First-principles data

gaseous IrCl3(OH), name: trichloro(hydroxo)iridium by B2GP-PLYP-D3(BJ)//ωB97X-D3(BJ) (remark: not checked against measurements) → vertical ionization energy 10.75 eV, adiabatic ionization energy 9.12 eV, vertical electron affinity 3.99 eV, adiabatic electron affinity 4.16 eV, anion vertical detachment energy 4.32 eV